CsNa$_{2}$TlCl$_{4}$ (No. 10) by r²SCAN -> hole conductivity effective mass (directional harmonic mean) 1.382 mₑ
MgSn$_{3}$O$_{4}$ (No. 107) by optB88-vdW (remark: doubtful) -> hole conductivity effective mass (directional harmonic mean) 2.843 mₑ
LuGaTe$_{3}$ (No. 36) by r²SCAN+D3(BJ) -> hole conductivity effective mass (directional harmonic mean) 0.330 mₑ
Cs$_{2}$PbBr$_{2}$ClI (No. 107) by r²SCAN -> hole conductivity effective mass (directional harmonic mean) 0.347 mₑ, largest normal-mode wavenumber at the simulation cell's Brillouin-zone center 173.7 cm^-1
Al2TeSe (P-6m2) by optPBE-vdW -> hole conductivity effective mass (directional harmonic mean) 0.391 mₑ, Voigt–Reuss–Hill shear modulus 14.26 GPa, VRH Young's modulus 35.58 GPa, elastic constant C$_{11}$ 75.52 GPa, elastic constant C$_{12}$ 19.97 GPa
Pb$_{2}$MgSSe$_{2}$ (No. 44) by vdW-DF3-opt2 -> hole conductivity effective mass (directional harmonic mean) 0.225 mₑ
Mg2BN2Cl (C2/c) by r²SCAN -> hole conductivity effective mass (directional harmonic mean) 1.757 mₑ
NaTlO$_{2}$ (No. 160) by SOGGA -> hole conductivity effective mass (directional harmonic mean) 1.178 mₑ
Au$_{3}$NbSe$_{2}$Te$_{2}$ (No. 35) by SOGGA -> hole conductivity effective mass (directional harmonic mean) 0.318 mₑ
Ga$_{5}$P$_{3}$Se$_{3}$ (No. 25) by PBEsol -> hole conductivity effective mass (directional harmonic mean) 0.457 mₑ, Voigt–Reuss–Hill shear modulus 33.35 GPa, VRH Young's modulus 83.61 GPa, Poisson's ratio (Voigt–Reuss–Hill average) 0.253, v$_{L}$ (polycrystal) 4.659 km s⁻¹, transverse wave speed c$_{T}$ in a polycrystalline solid 2.677 km s⁻¹
orthorhombic IrNbHf$_2$O$_8$ (#35) by PBEsol -> hole conductivity effective mass (directional harmonic mean) 1.420 mₑ, Voigt–Reuss–Hill shear modulus 80.95 GPa, VRH Young's modulus 218.0 GPa, Poisson's ratio (Voigt–Reuss–Hill average) 0.346, v$_{L}$ (polycrystal) 6.191 km s⁻¹
CuAgBi$_{2}$O$_{4}$ (No. 12) by r²SCAN (remark: doubtful) -> hole conductivity effective mass (directional harmonic mean) 2.486 mₑ